Pt2ZnGa2, (100) film, about 14 Å thick (on the ordered crystal's own axes), with Sn for the outermost Ga
functional: DFT (r2SCAN)
workfunction: 4.74 eV

2H-tungsten disulfide [P6$_3$/mmc, No. 194], W-site Te, 1 out of 8
functional: PET-OMat-S+D3(BJ) (machine-learned potential)
energy of substitution: 5.88 eV

ZrTiCSe [P6$_3$mc, No. 186], neutral C vacancy, supercell size: 32 atoms
functional: hybrid DFT (HSE06)
DOS within ~0.4 eV of E$_F$: 0.348 states/eV per atom

Ba2SbSnP [P21/m], (010) surface, 6.9 Å film
functional: DFT (PBEsol)
VBM depth below vacuum: 3.58 eV

MgCu$_2$SiS$_4$ (100) surface [I$\bar{4}$2m, No. 121], thickness t = 8.1 Å
functional: DFT (r2SCAN)
mean NN distance: 2.175 angstrom
slab thickness d between the centres of the outermost atoms: 8.128 angstrom
closest atom–atom distance: 2.084 angstrom

barite (barium sulfate)
functional: SevenNet-0+D3(BJ) (machine-learned potential)
ΔE$_f$: -2.41 eV per atom
experiment: formation enthalpy = -1473 kJ/mol (barite, 298 K)

NbPd$_4$ (100) surface [I4/m, No. 87], thickness t = 9.4 Å
functional: r2SCAN+rVV10
DOS within ~0.2 eV of E$_F$: 0.631 states/eV per atom

Sc6ZrS8 [Fm-3m], neutral Zr-on-Sc antisite, 30-atom cell
functional: hybrid DFT (HSE06)
DOS within ~0.4 eV of E$_F$: 0.400 states/eV per atom

AlB2-type ScZn$_2$, neutral Sc vacancy, 36-atom supercell, Sc-rich conditions
functional: DFT (LDA)
energy of formation: 2.80 eV

Ti$_3$Nb$_3$Ge$_4$ [C2, No. 5], Ge-site Al (site 1 of 3), 1 out of 12
functional: HSEsol
DOS within ~0.4 eV of E$_F$: 0.309 states/eV per atom

wurtzite zinc selenide
functional: vdW-DF2
ΔE$_f$: -0.75 eV per atom
experiment: ZnSe (α, F-43m): formation enthalpy = -157.8 kJ/mol (298.15 K, second-law evaluation, uncertainty 13, torsion-effusion vapour pressure)

V$_4$AuAlC$_2$ [P$\bar{6}$m2, No. 187], neutral Al vacancy, supercell size: 32 atoms
functional: hybrid DFT (HSE06)
DOS within ~0.4 eV of E$_F$: 0.439 states/eV per atom

Rb$_3$KAu$_2$Sb$_2$ [Pm, No. 6], Rb-site Cs (site 1 of 3), 1 out of 12
functional: DFT (r2SCAN)
energy of substitution: -0.04 eV

MgCdTe2 [C2/m], (010) surface, 6.3 Å film
functional: DFT (PBEsol)
workfunction: 4.65 eV

AgBr<sub>3</sub>Mn [C2/m], silver-site mercury, doped with 25% mercury
functional: DFT (r2SCAN)
net magnetic moment of the simulation cell (spin only): 19 μ_B
highest spin magnetic moment among all atomic sites: 4.502 μ_B

BaCuP$_2$O$_7$ [P$\bar{1}$, No. 2], neutral O vacancy (site 2 of 7), 44-atom supercell, elemental reference states
functional: hybrid DFT (HSE06)
energy of formation: 4.63 eV